Calculated properties

| Compound | Space group | System | Method | Remark | Density of states within about 0.2 eV of the Fermi energy [states/eV per atom] |
|---|---|---|---|---|---|
| Cu6BSn2 | Fm-3m | - | r2SCAN | doubtful | 0.330 |
| HfNbO4 | No. 119 | at 16 GPa | WC | - | 0.595 |